ωB97X-D3(BJ) predicts that gaseous Mg(EtCp)(NH2) (name: amido(ethylcyclopentadienyl)magnesium) has a shortest Mg-C distance (center to ligand) of 2.298 Å, a longest Mg-C distance (center to ligand) of 2.313 Å, a Mg-N distance of 1.892 Å and a EtCp-Mg-N angle of 177 degrees.